Simulation summary

- Cu₂PdO₄ [P1̄], at 300 K: r2SCAN size of cubic forces relative to harmonic forces in per cent for classical thermal motion 16, 100 × τ_4ph⁻¹/τ_total⁻¹ for heat-carrying modes 6, percent of lattice heat conduction due to interband phonon tunneling 1
- Ba₃Sc₂WO₉ [P3̄m1]: r2SCAN vibrational contribution to the free energy at 50 K 57 meV atom⁻¹, vibrational contribution to the free energy at 100 K 55 meV atom⁻¹, vibrational contribution to the free energy at 200 K 43 meV atom⁻¹, vibrational contribution to the free energy at 298 K 23 meV atom⁻¹, vibrational contribution to the free energy at 600 K -76 meV atom⁻¹, vibrational contribution to the free energy at 1000 K -265 meV atom⁻¹
- Zr₃O₃N₂ [Cm]: r2SCAN (remark: signs depend on the cell's orientation) Pockels coefficient r21 -1.20 pm/V, Pockels coefficient r51 -0.38 pm/V, Pockels coefficient r13 0.28 pm/V, Pockels coefficient r33 0.23 pm/V
- barium carbonate [R3m]: r2SCAN Ba RMS displacement per axis at 0 K 0.038 Å, C RMS displacement per axis at 0 K 0.055 Å, O RMS displacement per axis at 0 K 0.067 Å